Calculated properties

[DFT-PBEsol] monoclinic FeGeU (P2₁/m, No. 11): density of states within about 0.4 eV of the Fermi energy = 1.473 states/eV per atom, spin polarisation near the Fermi level = 31.20 %, largest on-site spin moment = 1.368 μB
[vdW-DF2] Al5P4As (Cm), neutral Al vacancy (site 1 of 5), 50-atom cell, from the pure elements (remark: doubtful: it includes the strain energy of another functional's geometry): formation enthalpy = 4.2 eV
[BEEF-vdW] A15 Nb₃Si, Sn_{Nb} center, 1-in-24 replacement: density of states within about 0.4 eV of the Fermi energy = 0.858 states/eV per atom
[rVV10] triclinic CoNiPt₂Se₈ (P1, No. 1): density of states within about 0.4 eV of the Fermi energy = 0.378 states/eV per atom, CoPtSe₄–NiPtSe₄ mixing energy (P1 endmembers as reference) = -4.752 meV/atom
[DFT-HSE06] tetragonal FeHf₂In (P4/mmm, No. 123) (remark: doubtful): mean Fermi speed = 3.915 10⁵ m/s
[DFT-HSE06] monoclinic IO₂PbSb (P2₁/m, No. 11) (remark: doubtful): conduction-band effective mass = 0.71 m_0
[DFT-HSE06] AgIn₅Mg₄, thin (110)-oriented layer, ~9 Å thick, outermost In replaced by Ga: WF = 3.9 eV
[DFT-r2SCAN] HfTiRh6 (P4/mmm), Mn substituting for Hf, 1 in 4: lattice parameter a = 5.456 Å, unit-cell edge length c = 3.852 Å, average distance from the dopant site to its 12 nearest neighbors = 2.705 Å, volume change per atom = -1.042 %